| Compound | Space group | Theory | Result |
|---|---|---|---|
| scandium tin sulfide Sc6SnS4 | Cmcm, #63 | r²SCAN | absorptive part of the interband relative permittivity at 3 eV 5.7; absorptive part of the interband relative permittivity at 5 eV 6.0 |
| ZrTa2Mo intermetallic | Immm, #71 | r²SCAN | absorptive part of the interband relative permittivity at 0.5 eV 77; absorptive part of the interband relative permittivity at 0.75 eV 40; absorptive part of the interband relative permittivity at 1 eV 27; absorptive part of the interband relative permittivity at 1.25 eV 26; absorptive part of the interband relative permittivity at 1.5 eV 24; absorptive part of the interband relative permittivity at 2 eV 20 |